At the DFT (LDA) level, Pt2Nb3Ti4 (10-10) (space group P-3m1, No. 164) (7.7 Å thick film) shows a workfunction of 4.15 eV.
According to DFT-PBEsol, the (100) surface of CuIn2AsS2 (space group I-4m2) (6.1 Å film) (remark: doubtful) has a workfunction of 4.52 eV.
At the DFT-PBEsol level, AuLa2 (001) (space group Pnma, No. 62) (9.4 Å thick film) shows a workfunction of 2.62 eV.
According to r²SCAN+SOC, CuRhSe4 (100) (space group P2/m, No. 10) (9.6 Å thick film) has a workfunction of 5.85 eV.
At the DFT-HSE06 level, Zn2AgY3 (110) (space group P4/mmm, No. 123) (7.5 Å thick film) shows a workfunction of 3.51 eV.
At the DFT-PBEsol level, MoW2TaP4 (11-20) (space group P-6m2, No. 187) (8.1 Å thick film) shows a workfunction of 4.57 eV.
At the DFT-HSE06 level, the (110) surface of CoNi2Te2 (space group Ibam) (10.3 Å film) shows a workfunction of 4.52 eV.
At the rMS-RPBEl level, Cr3WV2 (100) (space group Cmmm, No. 65) (8.3 Å thick film) shows a workfunction of 4.62 eV.
At the HSEsol level, a (110) film of NbTi2Sb (thickness t ≈ 10 Å (ordered-cell indices), P substitution at the outermost Sb sites) shows a workfunction of 4.07 eV.
According to DFT-PBEsol, GaPtNb6 (100) (space group I4/mmm, No. 139) (7.1 Å thick film) has a workfunction of 4.65 eV.
At the DFT (LDA) level, a (001) film of Bi2Pd4Sr (thickness t ≈ 11 Å (ordered-cell indices), Sn substitution at the outermost Bi sites) shows a workfunction of 4.00 eV.
At the DFT-r2SCAN level, ZnW4Ta5 (101) (space group P4/mmm, No. 123) (9.5 Å thick film) shows a workfunction of 3.94 eV.
At the DFT-r2SCAN level, the (001) surface of Ba2NbO4 (space group I4/mmm) (19.8 Å film) shows a workfunction of 2.30 eV.
According to DFT-PBEsol, the (001) surface of ScCo4Sn2Ge4 (space group I-42m) (12.4 Å film) has a workfunction of 4.88 eV.
According to DFT-PBEsol, AlNi2P (010) (space group P2_1/c, No. 14) (8.2 Å thick film) has a workfunction of 4.72 eV.
At the DFT-HSE06 level, BiGaPt2Hf2 (110) (space group I-42d, No. 122) (6.7 Å thick film) shows a workfunction of 4.16 eV.
According to DFT-HSE06, PdPtCo2 (100) (space group P4/nmm, No. 129) (6.6 Å thick film) has a workfunction of 4.52 eV.
According to BEEF-vdW, TaSi (001) (space group P2_13, No. 198) (10.0 Å thick film) has a workfunction of 4.31 eV.
At the r²SCAN+rVV10 level, NiCo2W (100) (space group I4/mmm, No. 139) (9.0 Å thick film) shows a workfunction of 4.92 eV.
At the DFT-HSE06 level, RhZrMg (100) (space group Pnma, No. 62) (11.1 Å thick film) shows a workfunction of 3.64 eV.
According to DFT-PBEsol, a (001) film of Ga2Ti (~12 Å thick, outermost Ga replaced by In) has a workfunction of 4.02 eV.
According to TM, PtIr3 (11-20) (space group R-3m, No. 166) (8.2 Å thick film) has a workfunction of 5.05 eV.
At the SG4 level, AlTi2HfN (110) (space group Cmcm, No. 63) (11.9 Å thick film) shows a workfunction of 3.31 eV.
At the r²SCAN+SOC level, Pt8Nb (001) (space group I4/mmm, No. 139) (5.9 Å thick film) shows a workfunction of 5.28 eV.
At the optB88-vdW level, a (100) film of Pt5Rh (~10 Å thick, outermost Pt replaced by Ir) shows a workfunction of 5.56 eV.
At the MVS level, BiAuPd4Mg2 (11-20) (space group R-3m, No. 166) (11.3 Å thick film) shows a workfunction of 4.31 eV.
According to DFT-HSE06, GaCu4Y5 (110) (space group P4/mmm, No. 123) (9.7 Å thick film) has a workfunction of 3.31 eV.
According to DFT-r2SCAN, RhScSi3 (100) (space group Cmmm, No. 65) (3.9 Å thick film) has a workfunction of 4.57 eV.
According to vdW-DF-cx, BiIrO4 (001) (space group P2_1/c, No. 14) (11.0 Å thick film) has a workfunction of 5.16 eV.
According to DFT (LDA), InTlSe (100) (space group C2/m, No. 12) (16.2 Å thick film) has a workfunction of 3.52 eV.
According to DFT-HSE06, the (100) surface of Ti4TaN4 (space group I4/m) (10.0 Å film) has a workfunction of 2.84 eV.
According to DFT-PBEsol, the (100) surface of AuCu8 (space group I4/mmm) (11.6 Å film) has a workfunction of 4.46 eV.